Calculated properties

Bi(0001)–Li2O(111) interface by r2SCAN+rVV10 (remark: this method failed a lab check: a work of adhesion's change between two substrates) → work of separation W_sep 0.29 J m-2, adhesion work (no more than twice the surface energy of the metal) 0.29 J m-2, contact angle 94 degrees
P63/mmc VP(10-10) on P-421m AgYTe2(001) by r2SCAN+rVV10 (remark: this method failed a lab check: work of separation) → work of separation W_sep 0.88 J m-2
InGaAs2(100) [zincblende (110)] with a CuGaTe2(110) overlayer by r2SCAN+rVV10 → ideal work of separation 1.23 J m-2, shortest interatomic distance across the interface 2.33 Å, interface dipole barrier -0.11 eV
MgSiAs2(100) with a Cu2GeTe3(010) overlayer by r2SCAN+rVV10 (remark: this method failed a lab check: work of separation) → work of separation W_sep 0.76 J m-2
YPt3(100) with an IrO2(110) overlayer by r2SCAN+rVV10 → work of separation W_sep 3.63 J m-2, shortest interatomic distance across the interface 2.20 Å, contact potential difference Φ(IrO2) − Φ(YPt3) 2.12 eV
Cmcm ScGe2(021) on Pm-3m YPd3(110) by r2SCAN+rVV10 → work of separation W_sep 3.24 J m-2, shortest interatomic distance across the interface 2.39 Å, contact potential difference Φ(ScGe2) − Φ(YPd3) 0.20 eV
hexagonal MoTe2(0001) with a HfSi(110) overlayer by r2SCAN+rVV10 (remark: this method failed a lab check: work of separation) → work of separation W_sep 0.68 J m-2
Cu(100) with a Pt(100) overlayer by r2SCAN+rVV10 → work of separation W_sep 4.10 J m-2, shortest interatomic distance across the interface 2.43 Å, contact potential difference Φ(Pt) − Φ(Cu) 1.21 eV